Simulation summary

We ran LAK ΔSCF on r²SCAN geometries on a Zn atom (neighbours O at 1.89, 1.99 and 2.00 Å; H at 1.63 Å; nearest metal Zn at 2.77 Å; 1.63 Å from the defect) at interstitial H (charge -1; as H on metal; nearest metals Zn at 1.6 Å, Zn at 1.7 Å, Zn at 2.5 Å, Zn at 2.9 Å and Zn at 3.1 Å) in amorphous InGaZnO4 of low density (5.53 g/cm³) (remark: not checked against measurements; a learned potential made the glass; usually not the lowest form at this charge; includes a lasting rearrangement of the glass; without the cell's charged background, about 0.2 eV higher per unit of positive charge) and found that its Zn 2p XPS binding energy shift vs. the mean over Zn atoms in the defect-free film is 0.09 eV.